| Compound | Case | Functional | Remark | Result |
|---|---|---|---|---|
| 5-atom Cu cluster on TiN(111), with a full layer of O in the places of the next N, and H on one O in three | lowest form found, unreacted with the surface | RPBE | the same calculation in r2SCAN+rVV10 missed its lab check; the intact adatom is only metastable; an idealized termination | binding energy per atom against isolated adatoms (positive if bound) 1.40 eV; energy to detach one atom as an isolated adatom 2.26 eV |
| Pt4 cluster adsorbed on clean AlN(101̄0) | lowest form found, unreacted with the surface | GGA-PBEsol | the same calculation in r2SCAN+rVV10 missed its lab check; a larger cell may hold a lower, longer shape | binding energy per atom against isolated adatoms (positive if bound) 0.78 eV; energy to detach one atom as an isolated adatom 1.41 eV; energy per atom relative to the bulk metal 1.17 eV; energy to split into adsorbed clusters of 2 and 2 atoms 2.02 eV |
| 2-atom W nucleus on a Mo(110) substrate | lowest form found, unreacted with the surface | r²SCAN+rVV10 | this method missed its lab check | binding energy per atom against isolated adatoms (positive if bound) 0.25 eV; energy to detach one atom as an isolated adatom 0.50 eV; energy per atom relative to the bulk metal 1.61 eV; binding energy per atom against free atoms (positive if bound) 6.75 eV |
| 4-atom zinc nucleus on the clean α-Al₂O₃(0001) surface | lowest form found, unreacted with the surface | r²SCAN+rVV10 | this method missed its lab check | binding energy per atom against isolated adatoms (positive if bound) 0.48 eV; energy to detach one atom as an isolated adatom 0.80 eV; energy per atom relative to the bulk metal 0.83 eV; binding energy per atom against free atoms (positive if bound) 0.86 eV; energy to split into adsorbed clusters of 2 and 2 atoms 0.83 eV |
| 2-atom Ti nucleus on a Cu(111) substrate | lowest form found, unreacted with the surface | GGA-PBEsol | the same calculation in r2SCAN+rVV10 missed its lab check | binding energy per atom against isolated adatoms (positive if bound) 0.49 eV; energy to detach one atom as an isolated adatom 0.98 eV; energy per atom relative to the bulk metal 1.49 eV; binding energy per atom against free atoms (positive if bound) 4.33 eV |
| a 4-atom Mo cluster on bare β-Si3N4(0001) | lowest form found, unreacted with the surface | rev-vdW-DF2 | the same calculation in r2SCAN+rVV10 missed its lab check; an atom lies within the surface; the surface is metastable, as it has a lower form | binding energy per atom against isolated adatoms (positive if bound) 0.14 eV; energy to detach one atom as an isolated adatom -0.08 eV; energy per atom relative to the bulk metal 0.92 eV; binding energy per atom against free atoms (positive if bound) 5.84 eV; energy to split into adsorbed clusters of 2 and 2 atoms -1.23 eV |
| a 2-atom Pt cluster on Si(100)-(2×1), with one H on each dimer atom | lowest form found, including any reaction with the surface | HSE06+D3(BJ)//r²SCAN+rVV10 | the same calculation in r2SCAN+rVV10 missed its lab check; it reacts with the surface, and a lower structure may well be missing | binding energy per atom against isolated adatoms (positive if bound) 0.30 eV; binding energy per atom against free atoms (positive if bound) 4.99 eV |
| 2-atom Ir cluster on chlorinated monoclinic HfO2(-111), with 2.3 terminal Cl and 6.9 bridging Cl per nm² | lowest form found, including any reaction with the surface | GGA-PBEsol | the same calculation in r2SCAN+rVV10 missed its lab check; may include a change of the surface itself; it reacts with the surface, and a lower structure may well be missing | binding energy per atom against isolated adatoms (positive if bound) 0.67 eV; energy per atom relative to the bulk metal 2.78 eV; binding energy per atom against free atoms (positive if bound) 5.60 eV |
| a 3-atom Sb cluster on bare tetragonal W2N(001), of the β-Mo2N type | lowest form found, unreacted with the surface | r²SCAN+rVV10 | this method missed its lab check; the slab's magnetism may be an artefact; the surface is metastable, as it has a lower form | binding energy per atom against isolated adatoms (positive if bound) -0.82 eV; energy to detach one atom as an isolated adatom -0.15 eV; binding energy per atom against free atoms (positive if bound) 4.30 eV |
| a 2-atom Au cluster on bare wurtzite ZnO(10-10) | lowest form found, unreacted with the surface | r²SCAN+rVV10 | this method missed its lab check | binding energy per atom against isolated adatoms (positive if bound) 0.88 eV; energy to detach one atom as an isolated adatom 1.77 eV; energy per atom relative to the bulk metal 1.17 eV; binding energy per atom against free atoms (positive if bound) 2.65 eV |
| 3-atom Nb nucleus on a Ru(0001) substrate | lowest form found, unreacted with the surface | r²SCAN+rVV10 | this method missed its lab check | binding energy per atom against isolated adatoms (positive if bound) -0.10 eV; energy to detach one atom as an isolated adatom -0.10 eV; energy per atom relative to the bulk metal 0.00 eV; binding energy per atom against free atoms (positive if bound) 6.76 eV |
| a 3-atom Ti cluster on monolayer h-BN | lowest form found, unreacted with the surface | rev-vdW-DF2 | the same calculation in r2SCAN+rVV10 missed its lab check; a cluster changed between flat and heaped in this method | binding energy per atom against isolated adatoms (positive if bound) 1.94 eV; energy to detach one atom as an isolated adatom 3.45 eV; energy per atom relative to the bulk metal 2.52 eV; binding energy per atom against free atoms (positive if bound) 2.86 eV |